Calculated properties

When Hf0.27Ta0.27Zr0.24Si0.22O2.135 glass is calculated with r2SCAN+rVV10 (remark: a learned potential made the glass), the mass density (ρ) is 6.551 g/cm^3, the elastic modulus (E) is 112 GPa, the avg. CN of cations is 5.68, the average bond length is 2.007 angstrom and the formation energy E_f is -3.33 eV atom⁻¹.
When In0.82Zn0.12Ga0.06O1.44 glass is calculated with r2SCAN (remark: a learned potential made the glass), the static relative permittivity is 15.3.
When Al0.6Si0.4O1.7 glass is calculated with a learned potential, the mass density (ρ) is 2.590 g/cm^3, the number density is 77.10 atoms/nm³ and the cation coordination number (average) is 4.222.
We ran r2SCAN+rVV10 on Nb0.51W0.22Ti0.2Si0.07O2.475 glass (remark: a learned potential made the glass) and found that its avg. CN of cations is 5.25, its average bond length is 1.900 angstrom and its formation energy E_f is -2.76 eV atom⁻¹.
We ran r2SCAN on Ga25Ge30Te45 glass (remark: a learned potential made the glass) and found that its static relative permittivity is 20.1.
We ran r2SCAN+rVV10 on amorphous Si57H43 at 1.790 g/cm³ (remark: a learned potential made the glass) and found that its elastic modulus (E) is 49.0 GPa, its mean coordination number ⟨r⟩ is 3.99, its average bond length is 2.345 angstrom, its formation energy E_f is 0.168 eV atom⁻¹ and its scalar pressure is 0.77 GPa.
We ran r2SCAN on Zn0.61Sn0.39O1.39 glass (remark: a learned potential made the glass) and found that its static relative permittivity is 13.9.
When amorphous As25Sb14Se61 is calculated with r2SCAN (remark: a learned potential made the glass), the static relative permittivity is 13.9.
When Hf0.71Al0.16Ta0.08Zr0.05O1.96 glass is calculated with r2SCAN with HSE06's shift (remark: a learned potential made the glass), the calculated band gap energy by the Tauc method is 5.09 eV and the refractive index at a wavelength of 633 nm is 2.075.
When SiBZrOxNy glass (Si:B:Zr = 61:25:14, O:N = 73:27) is calculated with r2SCAN (remark: a learned potential made the glass), the static relative permittivity is 6.19.
We ran r2SCAN with HSE06's shift on Hf0.55Al0.45O1.775 glass (remark: a learned potential made the glass) and found that its calculated band gap energy by the Tauc method is 5.68 eV and its refractive index at a wavelength of 633 nm is 1.950.
We ran r2SCAN+rVV10 on amorphous Y48Ta26Zr26 oxide (remark: a learned potential made the glass) and found that its mass density (ρ) is 6.253 g/cm^3, its elastic modulus (E) is 118 GPa, its avg. CN of cations is 6.33, its average bond length is 2.183 angstrom and its formation energy E_f is -3.61 eV atom⁻¹.